Computed values

PET-MAD-S 1.6 (machine-learned potential) predicts that BaCaAu2P2 (P-3m1, #164) has a G_Hill of 38.44 GPa, a VRH-averaged elastic modulus E of 96.49 GPa, a single-crystal elastic constant C11 of 142.3 GPa, a single-crystal elastic constant C12 of 47.09 GPa, a single-crystal elastic constant C13 of 34.77 GPa and a single-crystal elastic constant C33 of 91.03 GPa.
MACE-MPA-0 (machine-learned potential) predicts that BaSrMg4Au2Ag2 (Amm2, #38) has a G_Hill of 16.21 GPa, a VRH-averaged elastic modulus E of 42.47 GPa, a highest Gamma-point phonon wavenumber of the calculated cell of 231.2 cm-1, a mixing energy relative to BaMg2AuAg and SrMg2AuAg in the I4mm structure of 1.898 meV per atom, a Voigt-Reuss-Hill Poisson ratio ν_VRH of 0.310 and an aggregate compressional wave velocity V_P of 3.122 km/s.
PET-OMAD-S (machine-learned potential) predicts that Sc3InGaN5 (Imm2, #44) has a G_Hill of 109.4 GPa, a VRH-averaged elastic modulus E of 277.1 GPa, a Voigt-Reuss-Hill Poisson ratio ν_VRH of 0.267, an aggregate compressional wave velocity V_P of 7.689 km/s, a speed of sound (shear waves, polycrystal) of 4.338 km/s and an elastic Debye temperature θ_D of 643.5 K.
SevenNet-l3i5+D3(BJ) (machine-learned potential) predicts that Cd3SeSTe (C2221) has a G_Hill of 12.13 GPa, a VRH-averaged elastic modulus E of 33.62 GPa, a highest Gamma-point phonon wavenumber of the calculated cell of 261.3 cm-1, a mixing energy relative to Cd3Se2Te and Cd3S2Te in the I-4m2 structure of -0.173 meV per atom, a Voigt-Reuss-Hill Poisson ratio ν_VRH of 0.386 and an aggregate compressional wave velocity V_P of 3.462 km/s.
GGA-PBEsol predicts that Zn2Sn2Sb3P (C2, #5) has a G_Hill of 26.71 GPa, a VRH-averaged elastic modulus E of 68.43 GPa, a highest Gamma-point phonon wavenumber of the calculated cell of 319.9 cm-1, a mixing energy relative to ZnSnP2 and ZnSnSb2 in the I-42d structure of 17.96 meV per atom, a Voigt-Reuss-Hill Poisson ratio ν_VRH of 0.281 and an aggregate compressional wave velocity V_P of 3.974 km/s.
PET-MAD-S 1.6 (machine-learned potential) gives Ag3Cu (I4/mmm, #139) a G_Hill of 42.12 GPa, a VRH-averaged elastic modulus E of 110.5 GPa, a single-crystal elastic constant C11 of 124.5 GPa, a single-crystal elastic constant C12 of 88.41 GPa, a single-crystal elastic constant C13 of 80.19 GPa and a single-crystal elastic constant C33 of 133.6 GPa.
LDA gives ZnHgSn2As4 (I-4, #82) a G_Hill of 30.64 GPa, a VRH-averaged elastic modulus E of 78.97 GPa, a highest Gamma-point phonon wavenumber of the calculated cell of 238.0 cm-1, a mixing energy relative to HgSnAs2 and ZnSnAs2 in the I-42d structure of 4.604 meV per atom, a Voigt-Reuss-Hill Poisson ratio ν_VRH of 0.289 and an aggregate compressional wave velocity V_P of 3.992 km/s.
Stillinger-Weber (force field) predicts that Cd4HgZnSe6 (P3m1) has a G_Hill of 28.18 GPa, a VRH-averaged elastic modulus E of 72.29 GPa, a single-crystal elastic constant C11 of 98.77 GPa, a single-crystal elastic constant C12 of 38.10 GPa, a single-crystal elastic constant C13 of 32.58 GPa and a single-crystal elastic constant C33 of 94.99 GPa.
GGA-PBEsol gives PtSe2 (Fd-3m, #227) a G_Hill of 20.65 GPa, a VRH-averaged elastic modulus E of 53.47 GPa, a single-crystal elastic constant C11 of 60.04 GPa, a single-crystal elastic constant C12 of 35.11 GPa and a single-crystal elastic constant C44 of 28.96 GPa.
MACE-MPA-0 (machine-learned potential) predicts that V5Ge (Cmmm, #65) has a G_Hill of 58.54 GPa, a VRH-averaged elastic modulus E of 157.3 GPa, a Voigt-Reuss-Hill Poisson ratio ν_VRH of 0.343, an aggregate compressional wave velocity V_P of 6.009 km/s, a speed of sound (shear waves, polycrystal) of 2.935 km/s and an elastic Debye temperature θ_D of 414.0 K.
GGA-PBEsol predicts that InGaF6 (R-3, #148) has a G_Hill of 30.25 GPa, a VRH-averaged elastic modulus E of 65.30 GPa, a single-crystal elastic constant C11 of 57.00 GPa, a single-crystal elastic constant C12 of -13.94 GPa and a single-crystal elastic constant C13 of 24.93 GPa.
SevenNet-l3i5 (machine-learned potential) predicts that NaAgCdSiO4 (I-4, #82) has a G_Hill of 23.22 GPa, a VRH-averaged elastic modulus E of 63.80 GPa, a single-crystal elastic constant C11 of 111.1 GPa, a single-crystal elastic constant C12 of 84.34 GPa, a single-crystal elastic constant C13 of 64.90 GPa and a single-crystal elastic constant C33 of 111.6 GPa.
MACE-MPA-0 (machine-learned potential) predicts that Pt5Cu (Cmmm, #65) has a G_Hill of 69.93 GPa, a VRH-averaged elastic modulus E of 190.8 GPa, a Voigt-Reuss-Hill Poisson ratio ν_VRH of 0.364, an aggregate compressional wave velocity V_P of 4.138 km/s, a speed of sound (shear waves, polycrystal) of 1.912 km/s and an elastic Debye temperature θ_D of 259.8 K.
EAM (force field) gives AgCuAl2 (R3m, #160) (remark: doubtful: it relaxed to a cell whose proportions differ from the given one's by over 8%) a G_Hill of 34.49 GPa, a VRH-averaged elastic modulus E of 93.78 GPa, a single-crystal elastic constant C11 of 173.3 GPa, a single-crystal elastic constant C12 of 96.13 GPa, a single-crystal elastic constant C13 of 74.52 GPa and a single-crystal elastic constant C33 of 167.2 GPa.
PET-MAD-S 1.6 (machine-learned potential) predicts that K4Be4AsP3 (Imm2) has a G_Hill of 38.07 GPa, a VRH-averaged elastic modulus E of 90.37 GPa, a Voigt-Reuss-Hill Poisson ratio ν_VRH of 0.187, an aggregate compressional wave velocity V_P of 6.483 km/s, a speed of sound (shear waves, polycrystal) of 4.023 km/s and an elastic Debye temperature θ_D of 477.2 K.
SevenNet-0 (machine-learned potential) predicts that WPt5 (P-62m, #189) has a G_Hill of 56.67 GPa, a VRH-averaged elastic modulus E of 158.8 GPa, a single-crystal elastic constant C11 of 355.1 GPa, a single-crystal elastic constant C12 of 236.3 GPa, a single-crystal elastic constant C13 of 211.5 GPa and a single-crystal elastic constant C33 of 373.4 GPa.
PET-OMat-S (machine-learned potential) gives Li2ZnSi (F-43m, #216) a G_Hill of 42.21 GPa, a VRH-averaged elastic modulus E of 101.7 GPa, a single-crystal elastic constant C11 of 87.73 GPa, a single-crystal elastic constant C12 of 42.34 GPa, a single-crystal elastic constant C44 of 63.90 GPa and a Voigt-Reuss-Hill Poisson ratio ν_VRH of 0.205.
PET-OMAD-S (machine-learned potential) gives Cd4Zn4S5Se3 (R3m) a G_Hill of 21.64 GPa, a VRH-averaged elastic modulus E of 58.13 GPa, a single-crystal elastic constant C11 of 89.38 GPa, a single-crystal elastic constant C12 of 46.88 GPa, a single-crystal elastic constant C13 of 42.53 GPa and a single-crystal elastic constant C33 of 116.2 GPa.
LDA predicts that Ga3Al3Te2SeS3 (P31m) has a G_Hill of 16.94 GPa, a VRH-averaged elastic modulus E of 42.81 GPa, a highest Gamma-point phonon wavenumber of the calculated cell of 416.9 cm-1, a mixing energy relative to GaAlTeS and GaAlSeS in the P3m1 structure of -1.753 meV per atom and a Voigt-Reuss-Hill Poisson ratio ν_VRH of 0.264.
PET-MAD-S 1.6 (machine-learned potential) gives Sc4La (I4/m, #87) a G_Hill of 17.64 GPa, a VRH-averaged elastic modulus E of 46.31 GPa, a single-crystal elastic constant C11 of 61.11 GPa, a single-crystal elastic constant C12 of 27.84 GPa, a single-crystal elastic constant C13 of 36.26 GPa and a single-crystal elastic constant C33 of 48.24 GPa.
MACE-MPA-0 (machine-learned potential) gives AcHgO6I (P312) a G_Hill of 32.64 GPa, a VRH-averaged elastic modulus E of 88.14 GPa, a single-crystal elastic constant C11 of 163.7 GPa, a single-crystal elastic constant C12 of 104.2 GPa, a single-crystal elastic constant C13 of 70.29 GPa and a single-crystal elastic constant C33 of 107.4 GPa.
rVV10 gives C2FNO (P-1, #2) a G_Hill of 3.19 GPa, a VRH-averaged elastic modulus E of 8.43 GPa and a Voigt-Reuss-Hill Poisson ratio ν_VRH of 0.321.
MACE-MPA-0 (machine-learned potential) gives Ba2ZrGeO6 (P4/mmm, #123) a G_Hill of 91.19 GPa, a VRH-averaged elastic modulus E of 226.0 GPa, a single-crystal elastic constant C11 of 252.1 GPa, a single-crystal elastic constant C12 of 78.43 GPa, a single-crystal elastic constant C13 of 89.69 GPa and a single-crystal elastic constant C33 of 282.9 GPa.
GGA-PBEsol predicts that Li2CaSi (F-43m, #216) has a G_Hill of 17.29 GPa, a VRH-averaged elastic modulus E of 44.88 GPa, a single-crystal elastic constant C11 of 53.41 GPa, a single-crystal elastic constant C12 of 28.69 GPa and a single-crystal elastic constant C44 of 21.66 GPa.